Calculations on TiVMoN3 in P3m1 with PET-OMAD-S (machine-learned potential) (remark: without LO-TO splitting) yield a highest-frequency Γ mode without LO–TO splitting of 634 1/cm.